Computed values

amorphous InGaZnO4 (cooled at 270 K/ps), defect-free by HSE06 on r2SCAN geometries (remark: such values missed their lab check; a learned potential made the glass) -> mean size of the quadrupole coupling C_Q of ⁶⁷Zn (highest of 8 quenched samples) 26.9 MHz, scatter (1σ) of the mean size of the quadrupole coupling C_Q of ⁶⁷Zn (over 8 quenched samples) 2.4 MHz, mean size of the quadrupole coupling C_Q of ⁷¹Ga (mean over 8 quenched samples) 17.4 MHz, mean size of the quadrupole coupling C_Q of ⁷¹Ga (lowest of 8 quenched samples) 15.8 MHz, mean size of the quadrupole coupling C_Q of ⁷¹Ga (highest of 8 quenched samples) 19.9 MHz, scatter (1σ) of the mean size of the quadrupole coupling C_Q of ⁷¹Ga (over 8 quenched samples) 1.2 MHz